Formula & Symmetry & System & Method & Remark & Result & observed \\
\hline
rhombohedral B2NP & R3m & - & HSE06 & - & theoretical smallest direct gap 2.298 eV & - \\
orthorhombic WMo & Cmmm & (010)-oriented surface, 9.0 Å thick layer & PET-OMAD-S (machine-learned potential) & - & surface energy 3.24 J/m2 & - \\
SnMoO5 & Pmc21 & - & r2SCAN+SOC & - & volume 16.0 Å³/atom & - \\
orthorhombic MnNi2Pd3Ge3 & Amm2 & - & r²SCAN & doubtful: it includes the strain energy of another functional's geometry & energy of mixing from MnPdGe and NiPdGe in the P-62m structure -3.196 meV/atom & - \\
rhombohedral Si3C & R-3m & B dopant on a C site (BC), 1 out of 8 & AM05 & doubtful: it includes the strain energy of another functional's geometry & substitution energy -0.89 eV & - \\
β-Mn2V2O7 & - & (010)-oriented surface, 8.5 Å thick layer & r²SCAN & - & mean distance to the nearest neighbour 1.769 Å; distance between the film's outermost nuclei 7.404 Å; shortest distance between two atoms 1.695 Å & - \\
rhombohedral GeSiCSn & R3m & As dopant on a Sn site (AsSn), 1 out of 7 & PBE+D3(BJ) & - & density of states within about 0.4 eV of the Fermi level 0.131 states/eV per atom & - \\
In6P3SbAs2 & P31m & - & HSE06+D3(BJ)-ATM & - & theoretical smallest direct gap 0.622 eV & - \\
wolframite NiWO4 & - & (001)-oriented surface, 9.8 Å thick layer & PBEsol & - & ionization potential 6.30 eV & - \\
monoclinic HfZr2SnSe8 & C2/m & sheet, 2L & PBE+D3(BJ) & - & electron affinity 5.62 eV & - \\
trigonal Sc2Ge2S5 & P-3m1 & - & rev-vdW-DF2 & - & volume 20.7 Å³/atom & - \\
orthorhombic TaWMo & Fmm2 & (010)-oriented surface, 6.9 Å thick layer & PET-OMat-S (machine-learned potential) & - & surface energy 2.83 J/m2 & - \\
rhombohedral TiNbRu4Al2 & R-3m & neutral vacancy on the Ru sublattice (VRu) (next to 4 Al, 3 Nb and 1 Ti), 32-atom supercell, referenced to the pure elements & PBE & - & formation energy 2.30 eV & - \\
trigonal InAl3N4 & P3m1 & - & HSE03 & - & theoretical band gap 2.37 eV & - \\
Ge2SiC & P3m1 & neutral Ge vacancy (next to 3 Ge and 1 Si), 32-atom cell & PBE & - & density of states within about 0.4 eV of the Fermi level 0.147 states/eV per atom & - \\
GeSe2 & I-42d & (110) surface, 12.8 Å film & HSE06 & - & electron affinity 4.43 eV & - \\
trigonal NbSiC2 & P3m1 & neutral vacancy on the Nb sublattice (VNb) (site 1 of 2), 32-atom supercell, referenced to the pure elements & PET-OMat-S (machine-learned potential) & - & formation energy 3.08 eV & - \\
InGa3SbAs3 & Amm2 & - & PBE & - & mean distance from As to its 4 nearest neighbours 2.571 Å & - \\
Bi3SbSe3Te3 & - & Br substituting for Se (next to 3 Bi) in a sheet, 1 in 6 & r²SCAN & - & substitution energy 0.08 eV & - \\
rhombohedral In2Ga2As3Sb & R3m & Sn dopant on a Ga site (SnGa) (next to 3 As and 1 Sb), 12.5% Sn doping & PBE & - & lattice constant a 4.346 Å; lattice constant c 42.38 Å; mean distance from the doped site to its 4 nearest neighbours 2.778 Å; change in volume per atom 2.080 % & - \\
trigonal Ga2TeSe & P3m1 & sheet, 3L & PBE+D3(BJ) & - & hole mass (harmonic mean over directions) 1.425 m_e & - \\
zinc-blende AlN & - & - & r²SCAN & - & theoretical band gap 3.93 eV & band gap 5.34 eV (zinc blende, indirect) \\
monoclinic Ga5AlP6 & Pm & neutral vacancy on the Ga sublattice (VGa) (site 5 of 5), 24-atom supercell, referenced to the pure elements & PBE & doubtful: it includes the strain energy of another functional's geometry & formation energy 3.82 eV & - \\
orthorhombic WMoSe2Te2 & Imm2 & P dopant on a Se site (PSe) (next to 3 W), 12.5% P doping & PBE+D3(BJ) & - & lattice constant a 3.395 Å; lattice constant b 26.35 Å; lattice constant c 5.841 Å; mean distance from the doped site to its 3 nearest neighbours 2.410 Å; change in volume per atom -1.334 % & - \\